Computed values

amorphous form of InGaZnO4, O atom (bonded to 1 In and 2 Ga at 1.84 to 2.16 Å), sample 2, generated by quenching, no defect introduced by r²SCAN with semicore states (remark: such values missed their lab check; a learned potential made the glass) -> C_Q(¹⁷O) 4.88 MHz